{"formula": "Ca3Ge2N2", "sg": "P21/m", "xc": "r²SCAN", "avg. Bader charge (Ca) [e]": 1.43, "avg. Bader charge (Ge) [e]": -0.33, "avg. Bader charge (N) [e]": -1.83}